Computed values

compound & symmetry & system & theory & surface energy γ [J m⁻²] \\
\hline
NbW2Mo8 & C2/m & (53-1) surface & r2SCAN & 3.20 \\
Hf8C5(0001) slab & R-3m & - & r2SCAN & 2.45 \\
Co5B2P(102) slab & I4/mcm & - & r2SCAN & 1.96 \\
Hf3Co8Cu(02-21) slab & R3m & - & r2SCAN & 2.49 \\
Ca3Ge2O7(100) slab & Cmc2_1 & - & r2SCAN & 0.91 \\
Nb5Si3(111) slab & I4/mcm & - & r2SCAN & 2.69 \\
Rb2Tl4O7(10-10) slab & P-31m & - & r2SCAN+rVV10 & 0.73 \\
CaMg4Au2(210) slab & P4_2/mnm & - & r2SCAN & 0.89 \\
Y2AsBr2(0001) slab & P-3m1 & - & r2SCAN & 0.02 \\
LaNiIn4 & Cmcm & (110) surface, no spin & r2SCAN & 0.93 \\
InSb2Te(310) slab & P4/mmm & - & LDA & 0.45 \\
Ca3In2O6(011) slab & Pmc2_1 & - & r2SCAN & 1.50 \\